Simulation summary

Crystal, Symmetry, System, Method, E_surf [J/m2]
Sb4Te3, R-3m, "(11-20) surface, 8.6 Å film", BEEF-vdW, 0.39
AgInSe2, R3m, "(11-20) surface, 4.3 Å film", r2SCAN, 0.20